Compound, Space group, Case, Theory, Remark, Result
orthorhombic MgCd2Zn2S5(010) slab, #44, film 7.9 angstroms in thickness, HISS+SOC, -, electron affinity 3.50 eV
trigonal Zr3O, #163, -, MACE-MPA-0 (machine-learned potential), -, formation energy -1.42 eV/atom
Pd4Cu5, I4/mmm, "(110) surface, 11.3 Å film", PBEsol, -, density of states within about 0.2 eV of the Fermi level 0.653 states/eV per atom
Nb3Ru, Immm, "(100) surface, 9.6 Å film", r²SCAN, -, work function 4.02 eV
MgPtSn, P-62m, "Ni substituting for Pt (next to 3 Mg and 6 Sn), 1 in 9", r²SCAN, -, density of states within about 0.4 eV of the Fermi level 0.329 states/eV per atom
GeSbTe3, -, "substitutional selenium impurity at the antimony site in a sheet, on 1 of 8 sublattice sites", vdW-DF-cx, -, work function 4.98 eV
W5As4, I4/m, "(110) surface, 6.8 Å film", r²SCAN, -, surface energy 1.21 J/m2
Sc4PTeS2, Imma, -, PET-MAD-S 1.6 (machine-learned potential), -, shear modulus (Hill average) 49.77 GPa; Young's modulus (Hill average) 125.2 GPa; highest zone-centre vibration of the computed cell 349.2 cm⁻¹; Poisson's ratio (Hill average) 0.258; longitudinal speed of sound in a polycrystal 6.065 km/s; transverse speed of sound in a polycrystal 3.466 km/s
rhombohedral Ag6InGa8, #148, "neutral gallium antisite on the silver site, 30-atom supercell, elemental reference states", PET-MAD-S 1.6 (machine-learned potential), -, formation energy 0.32 eV
monoclinic LaAlGeO5, #15, -, HSE06, -, mean distance from Ge to its 4 nearest neighbours 1.751 Å
Hf2NiZnN, P4/nmm, "(100) surface, 8.5 Å film", PBEsol, -, density of states within about 0.2 eV of the Fermi level 0.448 states/eV per atom
orthorhombic Nb2RuPd5, #55, "neutral ruthenium antisite on the niobium site, supercell of 32 atoms", PBEsol, -, density of states within about 0.4 eV of the Fermi level 0.674 states/eV per atom
monoclinic Mg2SnSiN4, #4, "substitutional carbon impurity at the nitrogen site (site 4 of 4), on 1 of 16 sublattice sites", HSE06, -, lattice constant a 5.645 Å; lattice constant b 5.131 Å; lattice constant c 6.738 Å; mean distance from the doped site to its nearest neighbour 1.860 Å; change in volume per atom 1.126 %
tetragonal YNi4Sn6(100) slab, #121, film 10.1 angstroms in thickness, r²SCAN, -, mean distance to the nearest neighbour 2.552 Å; distance between the film's outermost nuclei 9.130 Å; shortest distance between two atoms 2.394 Å
1T-PtS2, P-3m1, "Li substituting for Pt, 1 in 9", HLE17, "doubtful: the moment doesn't fit the electron count, so bands are partly filled on this k-mesh", net spin moment of the cell 2.481 μB; largest spin moment on one atom 0.271 μB
rhombohedral MgYPd4Sn2, #166, -, r²SCAN, -, volume 18.1 Å³/atom